Simulation summary

At the r²SCAN+rVV10 level, the reaction Ga-O + HF → Ga-F + H-O of one molecule with one Ga-O bond in vitreous Ga<sub>2</sub>O<sub>3</sub> (at one 1.84 Å bond picked for a low transition state, with the attacked Ga bonded to 4 O, and the leaving O to 3 Ga at angles of 94° and 118° to the bond, in the product) (remark: a learned potential made the glass; other bonds change too; the attacked bond doesn't fully break) shows a Bader charge on Ga at the site of attack of 2.01 e, a net Bader charge on the departing O of -1.32 e, a net atomic charge of the molecule's F from Bader analysis of -0.79 e and a Bader effective charge of the H atom that undergoes transfer of 0.68 e.

According to r²SCAN+rVV10, the reaction Ga-O + H2O → Ga-OH + H-O of one molecule with one Ga-O bond in vitreous InGaZnO<sub>4</sub> (at one 2.13 Å bond picked for a low transition state, with the attacked Ga bonded to 5 O, and the leaving O to 2 Zn, 1 In and 1 Ga at angles of 93°, 121° and 129° to the bond, in the product) (remark: a learned potential made the glass; other bonds change too; the molecule falls apart with no barrier) has a Bader charge on Ga at the site of attack of 1.92 e, a net Bader charge on the departing O of -1.29 e, a net atomic charge of the molecule's O from Bader analysis of -1.32 e and a Bader effective charge of the H atom that undergoes transfer of 0.65 e.